- ScBiSr<sub>2</sub>O<sub>6</sub> in P2<sub>1</sub>/c, missing Bi atom: r2SCAN with HSE06 band edges photoluminescence linewidth at 300 K for recombination of a conduction-band electron with the defect in charge state 0 0.57 eV
- A-lanthana, vacancy–Si complex (V<sub>La</sub>–Si<sub>La</sub>): HSE (remark: the host may rearrange around Si_La–v_La(-4); Si_La–v_La(-4) may not be converged; Si_La–v_La can rearrange into a lower defect) ε(2-/4-) − E<sub>v</sub> 4.87 eV, E<sub>c</sub> − ε(2-/4-) 0.43 eV
- RuVAs(111) slab in F-43m, outermost layer V, subsurface Ru, from the bulk band edges: HSE E<sub>vac</sub> − E<sub>VBM</sub> 4.44 eV
- C<sub>4</sub>H<sub>6</sub>CaN<sub>6</sub>O<sub>8</sub>P<sub>2</sub> in P2<sub>1</sub>/c: HSE computed single-layer band gap 6.62 eV
- enargite-type Cu<sub>3</sub>SbS<sub>4</sub>(110) slab, outermost layer CuS, subsurface S: r²SCAN tensile surface stress τ averaged over in-plane directions -0.4 N/m
- Ni2P in P-62m, dilute Bi solute: r²SCAN (remark: it replaces P; with a chemical potential of -0.6 eV for the replaced atom) solution energy E<sub>sol</sub> (elemental solute reference) 2.25 eV
- CuYTe<sub>2</sub> in P3m1, native Te interstitial, in the growth that favours it most: r2SCAN+rVV10 with HSE06 band edges (remark: further charges may be stable) energy of defect formation with the Fermi level at the gap centre 2.56 eV
- GeS<sub>2</sub> (germanium(IV) sulfide) in P4<sub>2</sub>/nmc, Sb incorporated on the Ge sublattice, in the growth that favours it most: r2SCAN+rVV10 with HSE06 band edges energy of defect formation with the Fermi level at the gap centre 1.36 eV
- rocksalt hafnium mononitride, dilute Zn solute: r²SCAN (remark: it replaces Hf) solution energy at the solubility limit 2.08 eV, solute misfit volume -1.8 Å³ per solute atom
- Sn<sub>4</sub>Zn<sub>3</sub>BaO<sub>12</sub> in Im-3, K incorporated on the Ba sublattice: DD-RSH-CAM ε(1+/1-) − E<sub>v</sub> 1.29 eV, E<sub>c</sub> − ε(1+/1-) 2.82 eV
- Mn2GeO4 in Pnma, (100) surface, ending in Mn over 2 O, from the bulk band edges: r2SCAN+U electron affinity (EA) 2.81 eV
- β-silicon nitride, H–B complex (H<sub>i</sub>–B<sub>Si</sub>): HSE (remark: shallow levels aren't counted) highest stable charge state 0 e, lowest stable charge state -2 e